Calculated properties

Within LAK on r2SCAN geometries, 3C-SiC (space group F-43m) with 1.56% of the C atoms replaced by Zn (7.6×10²⁰ cm⁻³) (periodic neutral impurities, r2SCAN lattice of the undoped host, spin-orbit coupling neglected) (remark: not checked against measurements) is found to have a calculated mean energy of the second-lowest minority-spin impurity band in the gap above the valence band edge of 2.18 eV, a calculated bottom of the second-lowest minority-spin impurity band in the gap above the valence band edge of 2.04 eV, a calculated top edge of the second-lowest spin-minority impurity band in the band gap relative to the valence band maximum of 2.31 eV, a filling of the second-lowest minority-spin dopant-induced band in the gap of 6 %, an on-site Zn weight of the second-lowest spin-minority impurity band within the band gap of 28 % and a percentage of the second-lowest-energy minority-spin dopant-induced gap band residing on atoms next to zinc of 31 %.